Computed values

1. Ti$_{6}$AlP$_{2}$ (P$\bar{6}$2m): DFT-r2SCAN real permittivity ε′ at 633 nm -5.8, imaginary permittivity ε″ at 633 nm 20
2. CaMgZn (Pnma): DFT-r2SCAN real permittivity ε′ at 633 nm -18, imaginary permittivity ε″ at 633 nm 9.8